DFT (PBEsol) run on lithium nitride hydride(1 1 0) surface in I4_1/a, tetragonal, thickness t = 8.5 Å finished: calculated Eg (direct) = 1.939 eV
PET-OMat-S (machine-learned potential) run on PtSeTe(11-20) surface in P3m1, trigonal, thickness t = 5.9 Å finished: surface energy γ = 0.7 J/m²
PET-MAD-S 1.6+D3(BJ) (machine-learned potential) run on CdZnO2 in P3m1, (11-20) surface, 5.2 Å film finished: surface energy γ = 1.1 J/m²
DFT (PBE) run on TaAg2CuSe4 in P-42m, tetragonal (remark: doubtful: it includes the strain energy of another functional's geometry) finished: E_f = -0.5 eV atom⁻¹
AM05 run on Ti2TaAlC2 in P63mc (remark: doubtful: it includes the strain energy of another functional's geometry) finished: E_f = -0.8 eV atom⁻¹
DFT (PBE) run on Sn2GeSi in P3m1, trigonal finished: electronic density of states near the Fermi level (within about 0.4 eV) = 0.261 states/eV per atom
DFT (PBE) run on AlScIn4N6 in Cm, monoclinic finished: bulk elastic modulus = 133 GPa
DFT (LDA) run on barium iron tantalate in P4/mmm, tetragonal finished: E_f = -3.0 eV atom⁻¹
DFT (r2SCAN) run on In4AsSb3 in Amm2 finished: cell volume per atom = 34 Å³/atom
SevenNet-l3i5 (machine-learned potential) run on Rh2Ni3Y in P6/mmm, hexagonal finished: cell volume per atom = 15 Å³/atom
revTPSS run on rhombohedral antimony telluride, iodine atom occupying a tellurium lattice site (3-fold site), 1 of 21 replaced (remark: doubtful: it includes the strain energy of another functional's geometry) finished: substitution energy E_sub = 0.2 eV
HSE06@PBE run on Ga2PAs in P3m1, trigonal finished: calculated E_gap = 1.4 eV [observed: GaP0.5As0.5 (alloy, F-43m): band gap 2.05 eV]